When Hf₃TiAuZn (Cm) is calculated with WC (remark: doubtful: it includes the strain energy of another functional's geometry), the ΔE_mix vs. C2/m Hf₄AuZn and C2/m Ti₄AuZn is 6.329 meV per atom.